Simulation summary

Cu2NiCo (Imm2, #44) (+3% [001] uniaxial strain) was studied in DFT (PBE), where its magnetization M equals 0.48 μB per atom. ordered Sn0.625Ge0.375O (Cm, #8) was studied in HSE06@PBE, where its calculated Eg (direct) equals 2.219 eV.